At the HSE06 level, interstitial Ga in zinc-blende GaP (F-43m) (charge 0, spin 1/2, about Cs symmetry, nucleus: P with 4 Ga at 2.33 to 2.36 Å, 5.16 Å from the atom with the most spin) (remark: this charge is never the stable one; the state is in doubt; the isotropic part lacks core polarization) shows a principal ³¹P hyperfine value (smallest in size) of 48.3 MHz, a principal ³¹P hyperfine value (middle in size) of 48.3 MHz and a principal ³¹P hyperfine value (largest in size) of 60.5 MHz.